First-principles data

Q: What does PET-OMAD-S (machine-learned potential) give for tetragonal B4AsPN2 in P-42m?
A: The elastic stiffness c44 is 198.5 GPa, the polycrystalline Poisson's ratio ν (Hill average) is 0.195, the HV (empirical estimate) is 24.35 GPa, the polycrystalline longitudinal sound velocity is 10.24 km s⁻¹, the S-wave velocity of the polycrystalline material is 6.304 km s⁻¹ and the elastic-constant Debye temperature TD is 993.3 K.

Q: What does SevenNet-0 (machine-learned potential) give for MoTaW2 in P4/mmm?
A: The elastic stiffness c44 is 50.42 GPa, the polycrystalline Poisson's ratio ν (Hill average) is 0.417, the polycrystalline longitudinal sound velocity is 4.625 km s⁻¹, the S-wave velocity of the polycrystalline material is 1.742 km s⁻¹ and the elastic-constant Debye temperature TD is 231.2 K.